formula & space group & functional & result & measured \\
\hline
Cl6 Cu1 Fe1 Tl2 & Fm-3m & r2SCAN+U+rVV10 & mean atomic volume 23 Å³/atom & - \\
TiBaO$_{3}$ & P6$_{3}$/mmc, No. 194 & hybrid DFT (HSE06) & calculated E$_{g}$ 3.3 eV & TiBaO3 (tetragonal perovskite): band gap 3.2 eV (approximate value) \\
InCs$_{2}$Cl$_{5}$ & P4/mmm, No. 123 & r2SCAN+rVV10 & calculated direct gap E$_{g}$^dir 3.40 eV & - \\
rhombohedral Nb$_{2}$PbO$_{6}$ & R3m, No. 160 & hybrid DFT (HSE06) & enthalpy of formation -2.4 eV/atom & - \\